Q: What does DFT (PBEsol) give for randomly placed Si atoms on Ti sites in Ti [P63/mmc] (6.2 per 100 lattice sites)?
A: The typical spacing from one silicon atom to the closest other silicon atom is 3.84 Å, the typical dNN(Si→Ti) is 2.71 Å and the typical spacing from one titanium atom to the closest other titanium atom is 2.77 Å.